Calculated properties

compound	symmetry	case	theory	remark	result
AgC2N3	Cmcm	+2% uniaxial strain along [001], other dimensions held	LAK	doubtful	hole eff. mass (directional harmonic avg.) 1.180 m_0
Sc₅AlB₂N₈	P3m1	at 3 GPa	DFT-r2SCAN	-	mean atomic volume 11.8 Å³ per atom
BaCuO2	Cmmm	+0.8% uniaxial strain along [010]	PET-MAD-S 1.6 (machine-learned potential)	-	mean atomic volume 15.4 Å³ per atom
BaZn₂O₃	Immm	-	WC	-	electron effective mass m* 0.29 m_0
Al₃NbW₂Ag₂	Pmm2	at 3 GPa	DFT-r2SCAN	-	a-axis lattice constant 3.378 Å; b-axis lattice constant 5.930 Å; cell parameter along the c axis 6.326 Å; ρ_calc 9.923 g cm⁻³; average nearest-neighbor distance 2.696 Å; average distance from the Al site to its 14 nearest neighbors 2.922 Å
RbMg₄Sb₃	P4/mmm	-	SevenNet-0 (machine-learned potential)	-	second-order elastic constant C44 6.12 GPa; Poisson's ratio (Voigt–Reuss–Hill average) 0.288; v_L (polycrystal) 2.896 km/s; aggregate shear-wave velocity V_S 1.581 km/s; Debye temperature from elastic wave velocities 165.2 K
O1-nickel dioxide	-	-1.5% uniaxial strain along [0001]	mTASK	-	hole eff. mass (directional harmonic avg.) 3.064 m_0
C3H5NTe2	P-1	-	PBEsol0	-	theoretical band-gap energy 3.48 eV
BaMgO₂	P4/nmm	-	HSE06+BSE	-	refractive index n at 589 nm with electron-hole interaction 2.021
PdPtIn₃	P2/m	-	DFT-r2SCAN	-	density of states within about 0.2 eV of the Fermi energy 0.242 states/eV per atom
MnGeSe4	C2/m	on the lattice of MnGeS4	r²SCAN+rVV10	-	density of states within about 0.2 eV of the Fermi energy 0.234 states/eV per atom; DOS spin polarization near E_F 14.67 %; modulus of rigidity (Hill average) 27.23 GPa; Young's modulus (Voigt–Reuss–Hill average) 73.36 GPa; highest spin magnetic moment among all atomic sites 3.040 μ_B; Poisson's ratio (Voigt–Reuss–Hill average) 0.347
RbKC₂O₂	Cmcm	-	DFT-PBEsol	-	mean atomic volume 17.2 Å³ per atom
BeZn₃SSe₃	Cm	-	DFT-r2SCAN	-	mean atomic volume 20.5 Å³ per atom
VRuCoGa	P4mm	-	PET-OMat-S (machine-learned potential)	-	mean atomic volume 12.9 Å³ per atom
Rb2SnH5F	I4mm	+1.5% uniaxial strain along [100]	DFT-PBEsol	-	mean atomic volume 17.0 Å³ per atom
TaRu	P4/mmm	+0.5% biaxial strain in the (100) plane	PBEsol+DMFT	-	maximum long-time d-shell magnetic moment in the paramagnetic phase 0.092 μ_B; instantaneous d-shell moment (maximum over sites) 1.502 μ_B; quasiparticle mass enhancement 1.074
Ti3TaC3	Cmcm	-1.6% biaxial strain in the (010) plane	r²SCAN+SOC	-	density of states within about 0.4 eV of the Fermi energy 0.329 states/eV per atom
PtTaF₆	C2/m	-1.2% biaxial strain in the (100) plane	r²SCAN+rVV10	-	density of states within about 0.2 eV of the Fermi energy 0.487 states/eV per atom
C₄H₈N₂O₂Se	P1̄	+1.5% uniaxial strain along [010]	DSH	-	theoretical smallest direct gap 5.152 eV
W₄PtS₁₀	C2/m	-	optB88-vdW	-	density of states within about 0.4 eV of the Fermi energy 0.281 states/eV per atom
URuGa₅	P4/mmm	-	PBEsol+SOC	-	total magnetic moment per atom 0.00 μ_B/atom
Ti₂Ru₂CoCuAl₂	I4̄	-	r²SCAN+rVV10	-	mean atomic volume 13.2 Å³ per atom
TaSn2S3Se3	P3m1	-	HSE06+D3(BJ)	-	theoretical band-gap energy 0.00 eV
PtAg3	P63/mmc	started as Cmcm	PET-OMAD-S (machine-learned potential)	-	formation enthalpy 0.20 eV/atom
LuCoF₅	C2/c	-	DFT-r2SCAN	-	mean atomic volume 14.2 Å³ per atom
C12H36Cl12O6S6Tc3	P-1	-	DD-RSH-CAM	-	total magnetic moment per atom 0.12 μ_B/atom
Ga4AlN2P3	R3m	-	PET-OMat-S (machine-learned potential)	-	second-order elastic constant C44 49.48 GPa; Poisson's ratio (Voigt–Reuss–Hill average) 0.263; estimated Vickers hardness (empirical correlation) 8.183 GPa; v_L (polycrystal) 6.313 km/s; aggregate shear-wave velocity V_S 3.583 km/s; Debye temperature from elastic wave velocities 463.2 K
Mg₃Zn₃S₅Se	P1	-	DFT-PBEsol	-	mean atomic volume 21.4 Å³ per atom
In5GaN5As	Cm	+2% biaxial strain in the (001) plane, other dimensions held	GFN1-xTB (tight binding)	-	elastic strain energy 6.971 meV per atom; average in-plane stress (tensile positive) 3.025 GPa
Mg₂Y₃	P4/mmm	at 1.5 GPa	optPBE-vdW	-	reflectance R at λ = 589 nm 56.76 %; n at 589 nm 2.738; extinction coefficient κ (λ = 589 nm) 3.369; extinction coefficient κ (λ = 193 nm) 2.147
Sc₃S₄	C2/m	-	PBEsol+SOC	-	theoretical band-gap energy 0.00 eV
wolframite-type nickel molybdate	P2/c	+1.6% uniaxial strain along [010]	DFT-HSE06	-	total magnetic moment per atom 0.33 μ_B/atom